vanadium diboride, slab model of the (10-11) surface, about 8 Å thick, with Ti for the outermost V by HSE06 hybrid DFT → electronic DOS in a window of about ±0.2 eV centered on the Fermi energy 0.172 states/eV per atom
Sc5Si3 (space group I4/mcm), (101) surface plane, 11.9 Å film by optPBE-vdW → electronic DOS in a window of about ±0.2 eV centered on the Fermi energy 1.121 states/eV per atom
BaPd2Au (space group R-3m), (11-20) surface, 9.2 Å film by DFT (PBEsol) → electronic DOS in a window of about ±0.2 eV centered on the Fermi energy 0.397 states/eV per atom
CrIr (space group Cmmm), (100) surface plane, 8.6 Å film by r2SCAN+rVV10 (remark: doubtful: the run may have ended in a false, metastable or unconverged electronic or spin state) → electronic DOS in a window of about ±0.2 eV centered on the Fermi energy 1.077 states/eV per atom, spin polarisation of the electronic states near the Fermi level 39.38 %, largest atomic spin magnetic moment 3.709 μ_B
HfIr8 (space group I4/mmm), (110) surface plane, 11.6 Å film by DFT-LDA → electronic DOS in a window of about ±0.2 eV centered on the Fermi energy 1.306 states/eV per atom
Zr2MnRh (space group P4/mmm), (110) surface, 6.8 Å film by HISS (remark: doubtful) → electronic DOS in a window of about ±0.2 eV centered on the Fermi energy 0.555 states/eV per atom
Au3In3Sn2 (space group Pmm2), (110) surface plane, 9.5 Å film by WC → electronic DOS in a window of about ±0.2 eV centered on the Fermi energy 0.384 states/eV per atom
FeIr3Ga2 (space group P4/mmm) by r2SCAN meta-GGA → electronic DOS in a window of about ±0.2 eV centered on the Fermi energy 0.275 states/eV per atom, spin polarisation of the electronic states near the Fermi level -38.23 %, largest atomic spin magnetic moment 3.345 μ_B
Nb2VAu (space group P4/mmm) by DFT (PBEsol) → electronic DOS in a window of about ±0.2 eV centered on the Fermi energy 0.893 states/eV per atom, average Fermi velocity 3.838 10⁵ m/s
MgRh2Bi4 (space group R-3m) by HISS → electronic DOS in a window of about ±0.2 eV centered on the Fermi energy 0.400 states/eV per atom
Mo (space group Pm-3n), (001) surface, 3.1 Å film by DFT (PBEsol) → electronic DOS in a window of about ±0.2 eV centered on the Fermi energy 1.097 states/eV per atom
Ti2As (space group I4/mmm) by r2SCAN meta-GGA → electronic DOS in a window of about ±0.2 eV centered on the Fermi energy 0.641 states/eV per atom
TaCo3 (space group P63/mmc), (0001) surface plane, 8.2 Å film by DFT (PBEsol) → electronic DOS in a window of about ±0.2 eV centered on the Fermi energy 0.893 states/eV per atom, spin polarisation of the electronic states near the Fermi level -71.15 %, largest atomic spin magnetic moment 1.070 μ_B
Ti3Cu2Al4 (space group C2/m), (001) surface plane, 6.8 Å film by optB88-vdW → electronic DOS in a window of about ±0.2 eV centered on the Fermi energy 0.785 states/eV per atom
BaMg5Pt2 (space group Immm), (010) surface plane, 8.2 Å film by v2-sregTM (remark: doubtful) → electronic DOS in a window of about ±0.2 eV centered on the Fermi energy 0.512 states/eV per atom
MgTa4Rh5 (space group P4/mmm), (101) surface plane, 11.4 Å film by MS-PBEl → electronic DOS in a window of about ±0.2 eV centered on the Fermi energy 0.743 states/eV per atom
Pt8Pd (space group I4/mmm) by HSE06 hybrid DFT → electronic DOS in a window of about ±0.2 eV centered on the Fermi energy 1.374 states/eV per atom
CoPt2Cu (space group R3m), (11-20) surface, 4.0 Å film by HSE06 hybrid DFT (remark: doubtful) → electronic DOS in a window of about ±0.2 eV centered on the Fermi energy 0.217 states/eV per atom, spin polarisation of the electronic states near the Fermi level 4.08 %
Ba3Au (space group Cmcm), (110) surface, 4.2 Å film by TM (remark: doubtful) → electronic DOS in a window of about ±0.2 eV centered on the Fermi energy 1.416 states/eV per atom
SrZn (space group Pnma), (001) surface plane, 9.3 Å film by r2SCAN+D3(BJ)-ATM → electronic DOS in a window of about ±0.2 eV centered on the Fermi energy 0.841 states/eV per atom
PuOsB4 (space group Cmmm), (010) surface plane, 14.1 Å film by HSE06 hybrid DFT (remark: not the ground state) → electronic DOS in a window of about ±0.2 eV centered on the Fermi energy 0.161 states/eV per atom, spin polarisation of the electronic states near the Fermi level 18.28 %, largest atomic spin magnetic moment 4.485 μ_B
MnCo5 (space group P4/mmm) by HSE06 hybrid DFT → electronic DOS in a window of about ±0.2 eV centered on the Fermi energy 0.288 states/eV per atom, spin polarisation of the electronic states near the Fermi level -30.99 %, largest atomic spin magnetic moment 3.683 μ_B
AuIn (space group P63/mmc), (10-10) surface plane, 3.7 Å film by DFT (PBEsol) (remark: doubtful) → electronic DOS in a window of about ±0.2 eV centered on the Fermi energy 0.448 states/eV per atom
Pt2NiCuAl6 (space group P3m1) by HSE06 hybrid DFT → electronic DOS in a window of about ±0.2 eV centered on the Fermi energy 0.166 states/eV per atom